DFT results

Within MACE-MPA-0+D3(BJ) (machine-learned potential), monoclinic Th₂Se₃S₃ (space group Pm, #6) (remark: doubtful) is found to have an alloy formation enthalpy from the P21/m parent compounds ThSe₃ and ThS₃ of 26.41 meV/atom.